Computed values

CsMn$_{2}$P$_{2}$ [I4/mmm] | DFT-r2SCAN | current spin polarization 0.0 % | smallest principal value of the plasma frequency tensor 0.58 eV | ħω_p (largest principal component) 1.95 eV | ρ$_{0λ}$ 36.9 10⁻¹⁶ Ω m² | resistivity times electron mean free path along the axis where the product is smallest 26.1 10⁻¹⁶ Ω m² | ρλ along the worst axis 220.0 10⁻¹⁶ Ω m²
Mn2Rh4SnSb [R-3m] | DFT-r2SCAN | current spin polarization 83 % | smallest principal value of the plasma frequency tensor 4.10 eV | ħω_p (largest principal component) 4.74 eV | ρ$_{0λ}$ 16.6 10⁻¹⁶ Ω m² | resistivity times electron mean free path along the axis where the product is smallest 15.2 10⁻¹⁶ Ω m² | ρλ along the worst axis 20.2 10⁻¹⁶ Ω m²
ScFeSb [F$\bar{4}$3m] | DFT-r2SCAN | current spin polarization 0.0 % | smallest principal value of the plasma frequency tensor 2.15 eV | ħω_p (largest principal component) 2.15 eV | ρ$_{0λ}$ 34.5 10⁻¹⁶ Ω m² | resistivity times electron mean free path along the axis where the product is smallest 34.5 10⁻¹⁶ Ω m² | ρλ along the worst axis 34.5 10⁻¹⁶ Ω m²